Computed values

| compound | space group | case | functional | remark | result |
|---|---|---|---|---|---|
| rhombohedral PtAg3Ga4 intermetallic | R3, No. 146 | - | PBEsol | - | electronic DOS in a window of about ±0.2 eV centered on the Fermi energy 0.376 states/eV per atom |
| hexagonal Y8Fe intermetallic | P-62m, No. 189 | - | HSE06 | - | electronic DOS in a window of about ±0.2 eV centered on the Fermi energy 0.559 states/eV per atom; spin polarization P close to the Fermi level 41.49 %; maximum spin magnetic moment on a single atom 2.600 μ_B |
| NbSnPtS6 | P3m1 | - | HSE06 | - | electronic DOS in a window of about ±0.2 eV centered on the Fermi energy 0.184 states/eV per atom |
| rhombohedral molybdenum hexafluoride | R-3, No. 148 | on the lattice of ReF6 | vdW-DF2 | - | computed min. direct gap 3.573 eV |
| rhombohedral Mo3W3Si2 (molybdenum tungsten silicide) | R32, No. 155 | +2% biaxial strain in the (0001) plane | r2SCAN | - | strain perpendicular to the (0001) plane -1.670 % |
| trigonal Hg3 Se5 Te1 Zn3 | P3m1, No. 156 | - | r2SCAN | - | atomic volume 27.1 Å^3/atom |
| rhombohedral C3 N1 Ti2 V2 | R-3m, No. 166 | - | MACE-MPA-0 (machine-learned potential) | without LO-TO splitting | maximum zone-center phonon frequency (no LO-TO splitting) 686 cm-1 |
| tetragonal Hf5Au3 intermetallic | P4/mmm, No. 123 | - | PBEsol | - | single-crystal elastic constant C33 159.6 GPa; single-crystal elastic constant C44 71.10 GPa; Poisson's ratio (Voigt–Reuss–Hill average) 0.382; isotropic aggregate VP 3.550 km/s; isotropic aggregate VS 1.552 km/s; Debye temperature (elastic) 193.6 K |